DFT results

[HSE06 hybrid DFT] monoclinic HZO (Pc), silicon dopant on a hafnium site (Si_{Hf}), polar orthorhombic phase, Hf and Zr in alternate (001) planes, charge +1, spin 1/2, about C1 symmetry, nucleus: Hf with 7 O at 2.08 to 2.22 Å, 3.49 Å from the atom with the most spin (remark: the isotropic part lacks core polarization): principal component of A(¹⁷⁷Hf) with the smallest absolute value = -7.94 MHz, ¹⁷⁷Hf A-tensor eigenvalue of intermediate magnitude = -8.42 MHz, ¹⁷⁷Hf A-tensor eigenvalue of largest magnitude = -8.81 MHz
[HSE06 ΔSCF on r2SCAN+rVV10 geometries] α-cristobalite SiO2(101) with 4.9 single silanols per nm², C atom (in C6H17HfN2Se; bonded to 2 H, N and C; one of 2 alike) of the adsorbed product of the step O-Hf(NEtMe)3* + H2Se → O-Hf(NEtMe)2(SeH)* + HNEtMe (earlier: Hf(NEtMe)4 binds at O-H and loses NEtMe as HNEtMe), coverage 0.61 per nm² (remark: not checked against measurements; the product may have lower forms): C 1s BE shift from C with 2 H, N and C as bonded neighbors in TEMAH vapor = -0.28 eV
[PBE0-D3(BJ)] gas-phase reaction HfI4 → HfI3 + I: d(Hf-I) to the leaving ligand in the reactant = 2.662 Å, summed Wiberg-Mayer bond order to the departing ligand = 1.19, relaxed force constant of the bond that breaks = 180 N/m, Bader fragment charge of the leaving ligand before dissociation = -0.51 e, vertical electronic dissociation energy (unrelaxed fragments) = 410 kJ mol⁻¹
[a collision-limit estimate on r2SCAN-D4//PBE0-D3(BJ)] gas-phase reaction Nb(OiPr)5 → Nb(OiPr)4 + OiPr (remark: not checked against measurements): upper bound on log10(k∞/s⁻¹) at 200 °C = -21.0, upper bound on log10(k∞/s⁻¹) at 300 °C = -13.7, upper bound on log10(k∞/s⁻¹) at 400 °C = -8.6
[optB88-vdW//r2SCAN+rVV10] clean molybdenum (110) surface, reaction MoO2Br2 → MoOBr2* + O*, A = 1.12 nm² per cell (remark: r2SCAN+rVV10 missed its lab check on barriers; a higher saddle may lie on the way; a structure isn't fully relaxed; an unconfirmed saddle): ΔE‡ relative to the separated reactants = -4.95 eV
[HSE06 hybrid DFT] 4H-silicon carbide, aluminum dopant on a silicon site adjacent to hydrogen in an interstitial position (Al_{Si}–H_{i}), lowest-energy configuration for each charge state (remark: the pair may not be bound; not checked against measurements): CTL (0/-2) referenced to the valence band edge, cell volume changed hydrostatically by -1.5% = 2.583 eV, CTL (0/-2) referenced to the valence band edge, cell volume changed hydrostatically by +1.5% = 2.577 eV, (0/-2) charge transition level above the VBM at -2% biaxial strain in the (001) plane = 2.486 eV, (0/-2) charge transition level above the VBM at +2% biaxial strain in the (001) plane = 2.481 eV, Fermi level above EV at which the stable charge state changes between 0 and -2, for the lowest-energy defect orientation at -1% strain under uniaxial stress along [100] = 2.509 eV, Fermi level above EV at which the stable charge state changes between 0 and -2, for the lowest-energy defect orientation at +1% strain under uniaxial stress along [100] = 2.543 eV
[r2SCAN+rVV10] one Ru atom on suspended single-layer 1H-MoTe2 with one O substituting for Te on the upper side, landing site for approach from below (remark: this method missed its lab check): signed height from the midplane of the layer, positive above = -2.84 Å
[CCSD(T)//ωB97X-D3(BJ)] CHF2OCH3 → CH3OCF2 + H (gas phase), parent molecule: difluoromethyl methyl ether (remark: not checked against measurements): dissociation energy at 0 K = 4.43 eV
[r2SCAN ΔSCF] a-InGaZnO4 cooled at a rate of 3 × 10¹² K/s, Ga atom (with a share of the trapped electrons; neighbours O at 1.88, 1.89 and 1.92 Å; nearest metal Ga at 2.60 Å; 1.68 Å from the defect) at an O vacancy holding one H (charge -1; as H on metal; the missing O was bonded to 1 In, 1 Ga and 2 Zn; nearest metals Ga at 1.2 Å, Ga at 1.7 Å, Ga at 2.8 Å, Zn at 3.0 Å and In at 3.3 Å) (remark: not checked against measurements; a learned potential made the glass; it may ionize in a larger cell; metals trap two of the electrons, and in HSE06 such forms are almost never as stable as charge +1; without the cell's charged background, about 0.2 eV higher per unit of positive charge): Ga 2p binding energy relative to the average for gallium in the defect-free film = -0.95 eV
[r2SCAN+rVV10] pseudomorphic Os film on Fe(110), coverage of 1 monolayer: work function, φ = 5.52 eV, minimum first-layer–substrate Fe distance = 2.57 Å, Bader charge per atom in the first layer = -0.26 e, size of the outermost atomic layer's Hirshfeld spin moment, per atom = 0.29 Bohr magnetons, d-band center of the top layer relative to the Fermi level = -2.06 eV
[ωB97X-D3(BJ)] gaseous AlCl3(NCMe)⁻, doublet, anion of: (acetonitrile)trichloroaluminium: ZPVE = 1.368 eV
[r2SCAN + T-matrix and Boltzmann transport] cubic magnesium oxide (Fm-3m), nitrogen dopant on an oxygen site (N_{O}), -1 charge state, 1 × 10²⁰ defects per cm³, excluding phonon scattering by free carriers (remark: this method missed its lab check on dopants that give free carriers; the defect's scattering is probably a little low): average inverse relaxation time for phonon-defect scattering at 2 THz (force-constant change ΔK only) = 0.0085 ns⁻¹, average inverse relaxation time for phonon-defect scattering at 3 THz (force-constant change ΔK only) = 0.12 ns⁻¹, average inverse relaxation time for phonon-defect scattering at 4 THz (force-constant change ΔK only) = 0.62 ns⁻¹, average inverse relaxation time for phonon-defect scattering at 6 THz (force-constant change ΔK only) = 5.5 ns⁻¹, average inverse relaxation time for phonon-defect scattering at 8 THz (force-constant change ΔK only) = 32 ns⁻¹, average inverse relaxation time for phonon-defect scattering at 12 THz (force-constant change ΔK only) = 62 ns⁻¹
[RPBE] pseudomorphic Ag on bare cubic TaN(100) (remark: the same calculation in r2SCAN+rVV10 missed its lab check on wetting; depends on the slab's thickness, as the crystal is unstable; a soft, vacancy-free slab, unlike the real crystal; the slab's layers can slide, which moves energies by 0.2 eV): per-atom energy of deposited monolayer 1 relative to the unstrained bulk metal (negative if the film wets the substrate) = 0.32 eV, formation energy per atom of monolayer 2 relative to the unstrained bulk metal = 0.00 eV, Δγ for the first monolayer, bulk-metal reference = 0.54 J/m^2, average energy per atom to desorb the whole first monolayer as free atoms = 1.69 eV
[rev-vdW-DF2] reaction Ir(acac)* → Ir(CH3C(O)CC(CH3)O)* + H* on Ir(211), acac: acetylacetonate (remark: this method puts whole depositions too far uphill): reaction energy relative to isolated adsorbed species, without coadsorbate interactions = -0.35 eV
[r2SCAN meta-GGA] a Si dangling bond (backed by two Si and one O) near the interface of HfO2 on Si(001), 0.6 Å into the Si from interface 2, the lower (001) face of Si against HfO2, total charge 0, reaction: Si• + NH3 → Si-NH2 + H (remark: one path at one site in one model; the bonds that change differ from those named; the released atom ends up bonded, not free; not checked against measurements): apparent reaction barrier measured from the isolated neutral dangling bond and gaseous NH3 = 0.21 eV, EFS relative to neutral DB + NH3(g) = -0.33 eV
[rev-vdW-DF2//r2SCAN+rVV10] amorphous Al2O3 slab with a coverage of 7.2 OH nm⁻², holding the Ru(dmbd)(CO)2 fragment left when Ru(dmbd)(CO)3 loses CO, reaction Ru(dmbd)(CO)2* + H2 → RuH(CO)2(dmbd·H)*, A = 1.11 nm² per cell (remark: not checked against measurements; a higher saddle may lie on the way; an unconfirmed saddle; one patch of a glass that a learned potential made; the slab has a lower form): activation barrier from the adsorbed state = 1.05 eV, ΔE‡ relative to the separated reactants = 0.95 eV
[r2SCAN meta-GGA] cubic copper (Fm-3m), substitutional Cl-Cl pair on Cu sites, supercell of 108 sites, pair distance 4.85 Å, ideal sites 4.37 Å apart, 2 shared host neighbours: relaxation volume difference ΔΩ_rel (pair minus sum of isolated defects) = 0.2 Å3, maximum host-atom displacement = 0.11 Å, q_Bader(Cl) = -0.60 e, shortest Cl-Cu interatomic distance = 2.44 Å, distance of the chlorine atom from its nominal lattice position = 0.27 Å
[PBEsol on rescaled r2SCAN geometries] hexagonal palladium silicide (P-62m), isolated 0.9 nm thick (0001) slab, 5-atomic-layer slab, Pd/Si termination on both sides, each cut 1.75 Å above the adjacent Pd/Si layer (remark: not checked against measurements): energy per atom relative to the bulk crystal at 0 K (excess atoms referenced to diamond-structure Si) = 0.306 eV atom⁻¹, 0 K surface excess energy per nominal area with a diamond-cubic silicon reservoir for off-stoichiometric atoms = 1.57 J/m^2
[r2SCAN+rVV10] shorted FeCAP made of (001)-oriented Pca21 ZrO2 and (111)-oriented, nitrogen-terminated TaN electrodes, 8 cation planes thick, rock-salt TaN strained to fit the film, abrupt single-domain model, polarization counted from cubic fluorite, polarity named as it started, at the interface that the polarization points toward (remark: not checked against measurements; the film didn't stay uniform, so its phase and any polarization are only the starting ones; an electrode reconstructed; the film reconstructed here): areal density of contacts between zirconium in the film and tantalum in the electrode = 25.0 per nm², closest Zr(film)···Ta(electrode) contact = 3.01 Å, avg. contact length, film Zr to electrode Ta = 3.55 Å
[r2SCAN meta-GGA] a-InGaZnO (In:Ga:Zn = 3:1:1), In atom (with a share of the trapped electrons; neighbours O at 2.13, 2.13 and 2.49 Å; nearest metal In at 2.95 Å; 2.92 Å from the defect) at interstitial H (charge -1; as a hydroxyl; nearest metals In at 2.7 Å, In at 2.7 Å, In at 2.9 Å, In at 3.0 Å and Ga at 3.0 Å) (remark: a learned potential made the glass; metals trap two of the electrons, and in HSE06 such forms are almost never as stable as charge +1): defect-induced increase in the s-electron population of the atom's sphere = 0.31
[scalar-relativistic MP2] isolated neutral S–Hf atom pair, lowest-energy electronic solution found, vs. two non-interacting atoms (remark: not checked against measurements; lacks spin-orbit coupling, which matters here): pair potential V(r) at r = 0.9 Å = 194.8 eV, pair potential V(r) at r = 1.2 Å = 49.17 eV, pair potential V(r) at r = 1.3 Å = 30.96 eV, pair potential V(r) at r = 1.4 Å = 17.84 eV, pair potential V(r) at r = 1.5 Å = 8.899 eV, pair potential V(r) at r = 1.6 Å = 2.874 eV
[CCSD(T)//PBE0-D3(BJ)] gas-phase reaction B(nBu)Cl2 → BHCl2 + C4H8, C4H8: 1-butene (remark: not checked against measurements): ΔrH(298 K) = 131.7 kJ mol⁻¹
[detailed balance with unit sticking on optB88-vdW//rev-vdW-DF2] Si2Cl6 adsorbed on Si-terminated PtSi(011) (axes b < a < c) (remark: the same calculation in rev-vdW-DF2 missed its lab check on binding energies): log10 k_des(200 °C) in s⁻¹ = 10.4, log10 k_des(300 °C) in s⁻¹ = 11.4, log10 k_des(400 °C) in s⁻¹ = 12.1
[r2SCAN meta-GGA] amorphous oxide of Ga and Zn in the atomic ratio 1:1, Ga atom (bonded to 4 O; 2.98 Å from the defect) at interstitial H (charge -1; as H on metal; nearest metals Ga at 1.6 Å, Zn at 2.4 Å, Ga at 3.0 Å, Ga at 3.2 Å and Zn at 3.3 Å) (remark: not checked against measurements; a learned potential made the glass; usually not the lowest form at this charge; without the cell's charged background, about 0.2 eV higher per unit of positive charge; with the core hole its sign may differ): initial-state Ga 1s core-level binding energy shift relative to the Ga average in the defect-free film = -0.34 eV, initial-state contribution to the Ga 1s binding energy shift, referenced to the same atom with no defect present = 0.02 eV